Calculated properties

Formula	Space group	System	Functional	Result
lithium thioindate	Pna2₁	-	AMSET without the carriers' screening of phonons (r²SCAN's bands fitted to HSE06's, with spin-orbit coupling)	POP share of the total electron scattering rate at 600 K (pure crystal) 95 %; AMSET n-type PF_best/PF_worst at 600 K and the optimal doping for the best axis 1.5; n-type PF_max at 600 K (AMSET, best axis) 3.1 μW/(cm K²); n-type electrical conductivity from AMSET at a carrier density of 10¹⁹ cm⁻³ and T = 600 K 35 S/cm; μe (n = 10¹⁹ cm⁻³, 600 K, AMSET) 22 cm²/(V s)
La₃Au₃Sb₄	I4̄3d	-	AMSET without the carriers' screening of phonons (r²SCAN's bands fitted to HSE06's, with spin-orbit coupling)	POP share of the total electron scattering rate at 600 K (pure crystal) 97 %; AMSET n-type PF_best/PF_worst at 600 K and the optimal doping for the best axis 1.0; n-type PF_max at 600 K (AMSET, best axis) 68.5 μW/(cm K²); n-type electrical conductivity from AMSET at a carrier density of 10¹⁹ cm⁻³ and T = 600 K 258 S/cm; μe (n = 10¹⁹ cm⁻³, 600 K, AMSET) 161 cm²/(V s)
rock-salt yttrium nitride	Fm3̄m	-	AMSET without the carriers' screening of phonons (r²SCAN's bands fitted to HSE06's, with spin-orbit coupling)	POP share of the total electron scattering rate at 600 K (pure crystal) 98 %; AMSET n-type PF_best/PF_worst at 600 K and the optimal doping for the best axis 1.0; n-type PF_max at 600 K (AMSET, best axis) 14.6 μW/(cm K²); n-type electrical conductivity from AMSET at a carrier density of 10¹⁹ cm⁻³ and T = 600 K 106 S/cm; μe (n = 10¹⁹ cm⁻³, 600 K, AMSET) 66 cm²/(V s)
InSiSe₃	P3̄1m	-	AMSET without the carriers' screening of phonons (r²SCAN's bands fitted to HSE06's, with spin-orbit coupling)	POP share of the total electron scattering rate at 600 K (pure crystal) 97 %; AMSET n-type PF_best/PF_worst at 600 K and the optimal doping for the best axis 1.2; n-type PF_max at 600 K (AMSET, best axis) 4.9 μW/(cm K²); n-type electrical conductivity from AMSET at a carrier density of 10¹⁹ cm⁻³ and T = 600 K 148 S/cm; μe (n = 10¹⁹ cm⁻³, 600 K, AMSET) 93 cm²/(V s)
AgCuCdSiSe₄	I4̄	-	AMSET without the carriers' screening of phonons (r²SCAN's bands fitted to HSE06's, with spin-orbit coupling)	POP share of the total electron scattering rate at 600 K (pure crystal) 95 %; AMSET n-type PF_best/PF_worst at 600 K and the optimal doping for the best axis 1.2; n-type PF_max at 600 K (AMSET, best axis) 5.5 μW/(cm K²); n-type electrical conductivity from AMSET at a carrier density of 10¹⁹ cm⁻³ and T = 600 K 206 S/cm; μe (n = 10¹⁹ cm⁻³, 600 K, AMSET) 128 cm²/(V s)
Bi2TeS2	R3m	-	AMSET without the carriers' screening of phonons (r²SCAN's bands fitted to HSE06's, with spin-orbit coupling)	POP share of the total electron scattering rate at 600 K (pure crystal) 93 %; AMSET n-type PF_best/PF_worst at 600 K and the optimal doping for the best axis 54.8; n-type PF_max at 600 K (AMSET, best axis) 6.2 μW/(cm K²); n-type electrical conductivity from AMSET at a carrier density of 10¹⁹ cm⁻³ and T = 600 K 79 S/cm; μe (n = 10¹⁹ cm⁻³, 600 K, AMSET) 49 cm²/(V s)
Mo₂SeS₃	P3m1	-	AMSET without the carriers' screening of phonons (r²SCAN's bands fitted to HSE06's, with spin-orbit coupling)	POP share of the total electron scattering rate at 600 K (pure crystal) 23 %; AMSET n-type PF_best/PF_worst at 600 K and the optimal doping for the best axis 6.0; n-type PF_max at 600 K (AMSET, best axis) 61.9 μW/(cm K²); n-type electrical conductivity from AMSET at a carrier density of 10¹⁹ cm⁻³ and T = 600 K 131 S/cm; μe (n = 10¹⁹ cm⁻³, 600 K, AMSET) 81 cm²/(V s)
Cu2SiSe2S	Cmc21	-	AMSET without the carriers' screening of phonons (r²SCAN's bands fitted to HSE06's, with spin-orbit coupling)	POP share of the total electron scattering rate at 600 K (pure crystal) 71 %; AMSET n-type PF_best/PF_worst at 600 K and the optimal doping for the best axis 1.7; n-type PF_max at 600 K (AMSET, best axis) 23.0 μW/(cm K²); n-type electrical conductivity from AMSET at a carrier density of 10¹⁹ cm⁻³ and T = 600 K 44 S/cm; μe (n = 10¹⁹ cm⁻³, 600 K, AMSET) 27 cm²/(V s)
thallium tantalum selenide	I4̄3m	-	AMSET without the carriers' screening of phonons (r²SCAN's bands fitted to HSE06's, with spin-orbit coupling)	POP share of the total electron scattering rate at 600 K (pure crystal) 95 %; AMSET n-type PF_best/PF_worst at 600 K and the optimal doping for the best axis 1.0; n-type PF_max at 600 K (AMSET, best axis) 9.3 μW/(cm K²); n-type electrical conductivity from AMSET at a carrier density of 10¹⁹ cm⁻³ and T = 600 K 7 S/cm; μe (n = 10¹⁹ cm⁻³, 600 K, AMSET) 4 cm²/(V s)
BeTe	F-43m	-	AMSET without the carriers' screening of phonons (r²SCAN's bands fitted to HSE06's, with spin-orbit coupling)	POP share of the total electron scattering rate at 600 K (pure crystal) 73 %; AMSET n-type PF_best/PF_worst at 600 K and the optimal doping for the best axis 1.0; n-type PF_max at 600 K (AMSET, best axis) 30.6 μW/(cm K²); n-type electrical conductivity from AMSET at a carrier density of 10¹⁹ cm⁻³ and T = 600 K 100 S/cm; μe (n = 10¹⁹ cm⁻³, 600 K, AMSET) 62 cm²/(V s)
Pb₂Bi₂Te₄S	P3̄m1	-	AMSET without the carriers' screening of phonons (r²SCAN's bands fitted to HSE06's, with spin-orbit coupling)	POP share of the total electron scattering rate at 600 K (pure crystal) 93 %; AMSET n-type PF_best/PF_worst at 600 K and the optimal doping for the best axis 1.4; n-type PF_max at 600 K (AMSET, best axis) 29.7 μW/(cm K²); n-type electrical conductivity from AMSET at a carrier density of 10¹⁹ cm⁻³ and T = 600 K 109 S/cm; μe (n = 10¹⁹ cm⁻³, 600 K, AMSET) 64 cm²/(V s)
BaIn₂Te₂S₂	Cccm	-	AMSET without the carriers' screening of phonons (r²SCAN's bands fitted to HSE06's, with spin-orbit coupling)	POP share of the total electron scattering rate at 600 K (pure crystal) 98 %; AMSET n-type PF_best/PF_worst at 600 K and the optimal doping for the best axis 24.7; n-type PF_max at 600 K (AMSET, best axis) 12.9 μW/(cm K²); n-type electrical conductivity from AMSET at a carrier density of 10¹⁹ cm⁻³ and T = 600 K 12 S/cm; μe (n = 10¹⁹ cm⁻³, 600 K, AMSET) 8 cm²/(V s)
MgCd₂S₃	Cmc2₁	-	AMSET without the carriers' screening of phonons (r²SCAN's bands fitted to HSE06's, with spin-orbit coupling)	POP share of the total electron scattering rate at 600 K (pure crystal) 94 %; AMSET n-type PF_best/PF_worst at 600 K and the optimal doping for the best axis 1.1; n-type PF_max at 600 K (AMSET, best axis) 3.2 μW/(cm K²); n-type electrical conductivity from AMSET at a carrier density of 10¹⁹ cm⁻³ and T = 600 K 66 S/cm; μe (n = 10¹⁹ cm⁻³, 600 K, AMSET) 41 cm²/(V s)
AgZnInTe₃	C222₁	temperature: 600, bands: hse06, carriers: electrons, doping: 19	AMSET without the carriers' screening of phonons (r²SCAN's bands fitted to HSE06's, with spin-orbit coupling)	POP share of the total electron scattering rate at 600 K (pure crystal) 94 %; polar optical phonon scattering rate of electrons in the pure crystal at 600 K 35.6 per ps; n-type Seebeck coefficient S (10¹⁹ cm⁻³, 600 K, AMSET) -126 uV/K
Sr₂ZnS₃	Pnma	-	AMSET without the carriers' screening of phonons (r²SCAN's bands fitted to HSE06's, with spin-orbit coupling)	POP share of the total electron scattering rate at 600 K (pure crystal) 99 %; AMSET n-type PF_best/PF_worst at 600 K and the optimal doping for the best axis 13.9; n-type PF_max at 600 K (AMSET, best axis) 5.9 μW/(cm K²); n-type electrical conductivity from AMSET at a carrier density of 10¹⁹ cm⁻³ and T = 600 K 17 S/cm; μe (n = 10¹⁹ cm⁻³, 600 K, AMSET) 11 cm²/(V s)
BiGa₂S₄	P4/nnc	-	AMSET without the carriers' screening of phonons (r²SCAN's bands fitted to HSE06's, with spin-orbit coupling)	POP share of the total electron scattering rate at 600 K (pure crystal) 96 %; AMSET n-type PF_best/PF_worst at 600 K and the optimal doping for the best axis 1.1; n-type PF_max at 600 K (AMSET, best axis) 1.2 μW/(cm K²); n-type electrical conductivity from AMSET at a carrier density of 10¹⁹ cm⁻³ and T = 600 K 1 S/cm; μe (n = 10¹⁹ cm⁻³, 600 K, AMSET) 1 cm²/(V s)